Calculated properties

Ca3Ag3AsP2 (P-62m) / GGA-PBEsol / Debye temperature ΘD from the average sound velocity 355.7 K
SrCuO2 (Cmcm), (001) facet, thickness t = 6.0 Å / GGA-PBE / workfunction 3.38 eV
MnFe2Ni3 (P2/m), (001) facet, thickness t = 6.1 Å / WC (remark: doubtful: it includes the strain energy of another functional's geometry) / surface energy 2.53 J/m²
In2AlGaS6 (R3), neutral gallium-on-indium antisite (Ga_In) (site 1 of 2), simulation box of 30 atoms / GGA-PBE / average nearest-neighbor outward relaxation at the defect site -0.102 Å / maximum atomic displacement in the host lattice 0.131 Å
molybdenum(IV) sulfide (MoS2), substitutional chlorine impurity at the sulfur site (Cl_S) in a sheet, with 12.5% chlorine / LDA (remark: doubtful) / workfunction 4.34 eV
pyrite-type iron ditelluride / GGA-PBEsol / near-Fermi-level density of states (DOS, window half-width ≈ 0.4 eV) 0.363 states/eV per atom
WMoS2Se2 (P3m1), As substituting for S (site 1 of 4), 1 in 12 / r2SCAN+D3(BJ) / lattice parameter a 3.242 Å / unit-cell parameter c 25.29 Å / ⟨d⟩ from the doped site to its 3 NNs 2.520 Å / volumetric strain based on volume per atom -0.024 %
graphite (carbon) (P6_3/mmc), phosphorus on a lattice site (P_C) (site 1 of 2), on 1 of 48 sublattice sites / rVV10 / calculated E_LUMO − E_HOMO 0.000 eV
MnFe3F8 (Cmmm), neutral iron vacancy defect (Vac_Fe) (site 1 of 2), simulation box of 24 atoms / PBEsol+U (remark: not the ground state) / net magnetic moment of the simulation cell (spin only) 32 μ_B / maximum spin magnetic moment on a single atom 4.725 μ_B
Ti2SeS (Imm2), (100) facet, thickness t = 5.0 Å / GGA-PBE / mean nearest-neighbour distance 2.474 Å / slab thickness between the outermost nuclei 4.150 Å / shortest interatomic distance 2.421 Å
Pb2SnSe3 (P-3m1), substitutional chlorine impurity at the selenium site (Cl_Se) (next to 6 Pb), on 1 of 12 sublattice sites / r²SCAN / lattice parameter a 4.340 Å / unit-cell parameter c 10.63 Å / ⟨d⟩ from the doped site to its 6 NNs 3.156 Å / volumetric strain based on volume per atom 0.403 %
BiSbSTe2 (R3m), sheet, 2 layers / HSE06@PBE (remark: doubtful) / ionization potential 4.48 eV
ThCu2 (P6/mmm) / MACE-MPA-0 (machine-learned potential) / E_form -0.21 eV per atom
orthorhombic NiGe (Pnma), (100) surface, 13.3 Å film / GGA-PBE / near-Fermi-level density of states (DOS, window half-width ≈ 0.2 eV) 0.495 states/eV per atom
AlBN2 (P-4m2), substitutional indium impurity at the aluminum site (In_Al), on 1 of 8 sublattice sites / r²SCAN (remark: doubtful) / substitution energy 4.93 eV
Hf2ZrS6, sheet / HSE06@PBE / electron affinity 4.74 eV